## substitutional F at the O site in a-InGaZnO with In:Ga:Zn = 1:4:1, charge +1, F as fluoride, bonded to Ga (1.83 Å), Ga (2.15 Å), In (2.63 Å)
r2SCAN results
remark: a learned potential made the glass
highest defect-mode frequency in the harmonic, fixed-host approximation: 489 cm-1
Bader charge on that F atom: -0.79 e

## interstitial O in amorphous In-Ga oxide (In:Ga = 2:1), charge -2, as an oxide ion, with O bonded to Ga at 1.95 Å, In at 2.17 Å, In at 2.48 Å, In at 2.51 Å
r2SCAN results
remark: a learned potential made the glass
highest defect-mode frequency in the harmonic, fixed-host approximation: 509 cm-1
Bader charge on that O atom: -1.30 e

## O_i defect in amorphous Ga-Zn oxide, cation ratio Ga:Zn = 1:5, charge -2, as an oxide ion, with O bonded to Zn at 1.93 Å, Zn at 1.97 Å, Zn at 2.00 Å, Zn at 2.00 Å
r2SCAN results
remark: a learned potential made the glass; a lower form exists
highest defect-mode frequency in the harmonic, fixed-host approximation: 540 cm-1
Bader charge on that O atom: -1.27 e

## substitutional F at the O site in a-InGaZnO with In:Ga:Zn = 2:3:1, charge +1, as a fluoride ion, with F bonded to Ga at 1.94 Å, In at 2.26 Å, Zn at 2.32 Å
r2SCAN results
remark: a learned potential made the glass
highest defect-mode frequency in the harmonic, fixed-host approximation: 418 cm-1
Bader charge on that F atom: -0.80 e